{"formula": "a-InZnO (In:Zn = 2:1)", "case": "In atom (bonded to 6 O; 3.76 Å from the defect) at interstitial H (charge +1; as a hydroxyl; nearest metals In at 2.6 Å, Zn at 2.6 Å, In at 2.7 Å, In at 2.7 Å and In at 3.0 Å)", "xc": "r2SCAN", "remark": "not checked against measurements; a learned potential made the glass; includes a lasting rearrangement of the glass; without the cell's charged background, about 0.2 eV higher per unit of positive charge; with the core hole its sign may differ", "In 1s BE shift (initial state only) vs. mean In BE of the defect-free film [eV]": 0.21, "initial-state ΔBE(In 1s) vs. the same atom without the defect [eV]": -0.15}
{"formula": "a-InZnO (In:Zn = 5:1)", "case": "In atom (bonded to 5 O; 3.58 Å from the defect) at interstitial H (charge +1; as a hydroxyl; nearest metals Zn at 2.4 Å, In at 2.6 Å, In at 2.7 Å, In at 3.0 Å and In at 3.1 Å)", "xc": "r2SCAN", "remark": "not checked against measurements; a learned potential made the glass; without the cell's charged background, about 0.2 eV higher per unit of positive charge; with the core hole its sign may differ", "In 1s BE shift (initial state only) vs. mean In BE of the defect-free film [eV]": -0.09, "initial-state ΔBE(In 1s) vs. the same atom without the defect [eV]": 0.23}
{"formula": "amorphous InGaZnO4 of low density (4.75 g/cm³)", "case": "In atom (bonded to 5 O and 1 H; to 6 O without the defect; 1.93 Å from the defect) at an O vacancy holding two H (charge 0; as two H on metals; the missing O was bonded to 1 In and 3 Zn; nearest metals Zn at 1.8 Å, In at 1.9 Å, Zn at 2.0 Å, Zn at 3.2 Å and Zn at 3.2 Å)", "xc": "r2SCAN", "remark": "not checked against measurements; a learned potential made the glass; includes a lasting rearrangement of the glass; with the core hole its sign may differ", "In 1s BE shift (initial state only) vs. mean In BE of the defect-free film [eV]": 0.55, "initial-state ΔBE(In 1s) vs. the same atom without the defect [eV]": 0.27}
{"formula": "a-InZnO (In:Zn = 1:1)", "case": "In atom (neighbours O at 2.10, 2.12, 2.18, 2.21, 2.24 and 2.27 Å; nearest metal Zn at 3.14 Å; 3.05 Å from the defect) at interstitial H (charge +1; as a hydroxyl; nearest metals In at 2.6 Å, In at 2.7 Å, In at 2.8 Å, Zn at 3.0 Å and In at 3.1 Å)", "xc": "r2SCAN", "remark": "not checked against measurements; a learned potential made the glass; without the cell's charged background, about 0.2 eV higher per unit of positive charge; with the core hole its sign may differ", "In 1s BE shift (initial state only) vs. mean In BE of the defect-free film [eV]": 0.09, "initial-state ΔBE(In 1s) vs. the same atom without the defect [eV]": 0.37}
{"formula": "a-InGaO (In:Ga = 2:1)", "case": "In atom (neighbours O at 2.06, 2.11, 2.17, 2.18, 2.36 and 2.39 Å; nearest metal Ga at 3.16 Å; 2.43 Å from the defect) at interstitial H (charge +1; as a hydroxyl; nearest metals In at 2.4 Å, In at 2.4 Å, In at 3.0 Å, Ga at 3.1 Å and Ga at 3.1 Å)", "xc": "r2SCAN", "remark": "not checked against measurements; a learned potential made the glass; without the cell's charged background, about 0.2 eV higher per unit of positive charge; with the core hole its sign may differ", "In 1s BE shift (initial state only) vs. mean In BE of the defect-free film [eV]": -0.19, "initial-state ΔBE(In 1s) vs. the same atom without the defect [eV]": -0.41}
{"formula": "amorphous mixed oxide of indium, gallium and zinc in the atomic proportions 10:1:1", "case": "In atom (bonded to 5 O; 3.84 Å from the defect) at an O vacancy (charge 0; the missing O was bonded to 2 In, 1 Ga and 1 Zn; nearest metals In at 1.4 Å, Ga at 1.7 Å, In at 2.5 Å, Zn at 2.6 Å and In at 3.5 Å)", "xc": "r2SCAN", "remark": "not checked against measurements; a learned potential made the glass; with the core hole its sign may differ", "In 1s BE shift (initial state only) vs. mean In BE of the defect-free film [eV]": -0.05, "initial-state ΔBE(In 1s) vs. the same atom without the defect [eV]": -0.11}
{"formula": "amorphous mixed oxide of indium, gallium and zinc in the atomic proportions 2:3:1", "case": "In atom (bonded to 4 O; to 5 O without the defect; 3.75 Å from the defect) at an O vacancy (charge +2; the missing O was bonded to 1 In and 2 Ga; nearest metals In at 1.9 Å, Ga at 2.5 Å, Ga at 2.6 Å, Ga at 3.0 Å and Ga at 3.3 Å)", "xc": "r2SCAN", "remark": "not checked against measurements; a learned potential made the glass; without the cell's charged background, about 0.2 eV higher per unit of positive charge; with the core hole its sign may differ", "In 1s BE shift (initial state only) vs. mean In BE of the defect-free film [eV]": 0.10, "initial-state ΔBE(In 1s) vs. the same atom without the defect [eV]": 0.15}
{"formula": "amorphous In-Ga-Zn oxide (In:Ga:Zn = 3:1:1)", "case": "In atom (with a share of the trapped electrons; neighbours O at 2.17, 2.18, 2.30 and 2.35 Å; nearest metal In at 2.87 Å; 4.0 Å from the defect) at interstitial H (charge -1; as a hydroxyl; nearest metals Ga at 2.4 Å, Ga at 2.4 Å, In at 3.0 Å, In at 3.0 Å and Zn at 3.3 Å)", "xc": "r2SCAN", "remark": "not checked against measurements; a learned potential made the glass; metals trap two of the electrons, and in HSE06 such forms are almost never as stable as charge +1; includes a lasting rearrangement of the glass; without the cell's charged background, about 0.2 eV higher per unit of positive charge; with the core hole its sign may differ", "In 1s BE shift (initial state only) vs. mean In BE of the defect-free film [eV]": 0.49, "initial-state ΔBE(In 1s) vs. the same atom without the defect [eV]": 0.17}